Calculated properties

Nb2SnPbS4 [R-3m] by r2SCAN+rVV10 -> net magnetic moment μ 0.00 μ_B/atom
Mn4AlN5 [R-3m] by r²SCAN -> net magnetic moment μ 0.00 μ_B/atom
Y3InSe5 [P2/m] by r2SCAN+rVV10 -> net magnetic moment μ 0.00 μ_B/atom
Ga2Se3 [P6_1] by r²SCAN -> net magnetic moment μ 0.00 μ_B/atom
Bi4Sn2Pt3Rh3 [P-3m1] by r2SCAN+rVV10 -> net magnetic moment μ 0.00 μ_B/atom
Pd33Se4 [P4/mmm] by r2SCAN+rVV10 (remark: the magnetic order is undecided) -> net magnetic moment μ 0.11 μ_B/atom
Tl4SrTe3 [I4/mcm] by r2SCAN+rVV10 -> net magnetic moment μ 0.00 μ_B/atom
Mn16ZnSr7F48 [P-31m] by HSE -> net magnetic moment μ 0.00 μ_B/atom
Be3YN3 [Pm-3n] by r²SCAN -> net magnetic moment μ 0.00 μ_B/atom
GaLa2Se [Cmcm] by GGA-PBEsol -> net magnetic moment μ 0.00 μ_B/atom
W7V2N10 [Pmm2] by r²SCAN (remark: the magnetic order is undecided) -> net magnetic moment μ 0.07 μ_B/atom
YIF2 [P-3m1] by r2SCAN+rVV10 -> net magnetic moment μ 0.00 μ_B/atom
ordered TaGa2.5Al0.5 [P2_1] by r2SCAN+rVV10 -> net magnetic moment μ 0.00 μ_B/atom
WNbInO6 [Ima2] by r2SCAN+U -> net magnetic moment μ 0.00 μ_B/atom
ordered Cs0.5K0.5InSbTe [P-1] by r2SCAN+rVV10 -> net magnetic moment μ 0.00 μ_B/atom
TcRe4C3 [P3m1] by r²SCAN -> net magnetic moment μ 0.00 μ_B/atom